DFT results

A (100)-oriented film of intermetallic Au<sub>4</sub>Cu<sub>5</sub>Zn (around 13 Å in thickness, indices relative to the ordered structure's axes, outermost Au exchanged for Ag) was studied in WC, where its average DOS within approximately ±0.2 eV of the Fermi level equals 0.281 states/eV per atom.

A neutral In vacancy (site 2 of 6) in In6N5As (space group P3m1) (36-atom cell, from the pure elements) was studied in hybrid DFT (HSE06) (remark: doubtful: it includes the strain energy of another functional's geometry), where its formation energy equals -0.02 eV.

Ag<sub>4</sub>Te<sub>11</sub>SI<sub>4</sub> (space group P1) (widely separated impurity pair) was studied in hybrid DFT (HSE06), where its cell parameter a equals 10.38 Å, its length of lattice vector b equals 10.14 Å, its c-axis lattice parameter equals 16.22 Å and its closest separation of the S atom pair equals 5.187 Å.

Within BLYP, the intermetallic LaRuSn (001) surface (space group C2/m) (19.9 Å thick) is found to have an average DOS within approximately ±0.2 eV of the Fermi level of 0.488 states/eV per atom.

The (110) surface of MgHfNiZn (space group F-43m) (4.4 Å film) was studied in DFT (r2SCAN), where its average nearest-neighbor distance equals 2.598 Å, its geometric slab thickness excluding atomic radii equals 3.162 Å and its minimum distance between any two atoms equals 2.504 Å.

Within DFT (LDA), the Cu<sub>Au</sub> defect in intermetallic Sc<sub>5</sub>Co<sub>2</sub>Au (space group Fmmm) (site fraction 1/4) is found to have an average DOS within approximately ±0.4 eV of the Fermi level of 1.118 states/eV per atom.

WSO<sub>2</sub> (space group P4/mmm) was studied in DFT (PBEsol), where its bulk elastic modulus equals 181 GPa.

Within optB88-vdW, the Rh<sub>Ir</sub><sup>0</sup> defect in intermetallic Ca<sub>2</sub>IrRh<sub>3</sub> (space group R-3m) (24-atom simulation cell) is found to have an average DOS within approximately ±0.4 eV of the Fermi level of 1.039 states/eV per atom.

Within hybrid DFT (HSE06), the NaPoSe<sub>2</sub> (101) surface (space group I4<sub>1</sub>/amd) (5.3 Å thick) (remark: doubtful: it includes the strain energy of another functional's geometry) is found to have a surface energy per unit area of 0.27 J/m2.

Within HISS, the (100) surface of MgAg2GeS4 (space group I-4) (11.3 Å film) is found to have an ionization potential of 7.16 eV.

Within hybrid DFT (HSE06), a neutral Ga-on-Sb antisite (site 1 of 7) in Ga5Al2Sb7 (space group R3m) (42-atom cell, from the pure elements) (remark: doubtful: it includes the strain energy of another functional's geometry) is found to have a formation energy of 1.85 eV.

the lutetium zirconium titanium oxide Lu<sub>4</sub>ZrTi<sub>3</sub>O<sub>14</sub> (space group R-3m) was studied in OFR2, where its theoretical VBM–CBM gap equals 2.71 eV.